HISS gives the (110) face of Y2IrIn (P4/mmm) (7.3 Å film) a density of states within about 0.2 eV of the Fermi level of 0.660 states/eV per atom.
hybrid DFT (HSE06) predicts that ordered Mg0.25Zn0.25Hg0.5Se0.25Te0.75 (Pmm2) has a calculated band gap of 1.11 eV.
vdW-DF-cx gives the Cl_S defect in Zr2PS2 (R-3m) (1 in 14) a density of states within about 0.4 eV of the Fermi level of 0.339 states/eV per atom.
MACE-MPA-0 (machine-learned potential) predicts that Ir2CuAl4 (R-3m) has a lowest optical phonon at the zone centre (negative if imaginary) of 64.24 cm⁻¹.
PET-OMAD-S (machine-learned potential) gives the (001) face of TiV5W6 (Immm) (19.5 Å film) a surface energy of 3.11 J/m2.
r²SCAN+D3(BJ)-ATM gives the (010) face of Cs2SrZn2S4 (C2/m) (8.1 Å film) an ionization potential of 4.20 eV.
hybrid DFT (HSE06) predicts that the (110) face of Cs2MnBr6 (Fm-3m) (11.2 Å film) has a mean distance to the nearest neighbour of 2.750 Å, a distance between the film's outermost nuclei of 11.08 Å and a shortest distance between two atoms of 2.444 Å.
OFR2 predicts that a neutral Al vacancy (site 3 of 3) in WAl3 (Pmm2) (32-atom cell, Al-rich) (remark: doubtful: it includes the strain energy of another functional's geometry) has a formation energy of 2.02 eV.
DFT (PBEsol) predicts that BaGa2Al4 (Cmmm) (remark: without LO-TO splitting) has a highest zone-center phonon of 291 cm-1.
MEAM (force field) gives Co4Pd (R-3m) a lowest optical phonon at the zone centre (negative if imaginary) of 88.24 cm⁻¹.
optPBE-vdW gives RhGe4 (P3121) a density of states within about 0.4 eV of the Fermi level of 0.270 states/eV per atom.
r²SCAN+D3(BJ) gives the La_Ta defect (site 2 of 2) in 1T'-TaTe2 (C2/m) (11.1% La) (remark: doubtful: the cells may differ in a second way, such as a distortion that only some of them made, so their differences needn't come from the stated change) a lattice constant a of 15.02 Å, a lattice constant b of 3.763 Å, a lattice constant c of 9.419 Å and a change in volume per atom of 5.226 %.
SevenNet-0 (machine-learned potential) gives Sr2LaLuF10 (C2) a formation energy of -4.02 eV/atom.
DFT (PBEsol) predicts that the (11-20) face of BaLa2Co (P-3m1) (6.1 Å film) has a calculated band gap of 0.00 eV.
r²SCAN+SOC gives LaPtGe2 (Cmcm) a density of states within about 0.2 eV of the Fermi level of 0.347 states/eV per atom.
r²SCAN+rVV10 predicts that SrPd2SnAs (Cmme) has a density of states within about 0.4 eV of the Fermi level of 0.465 states/eV per atom.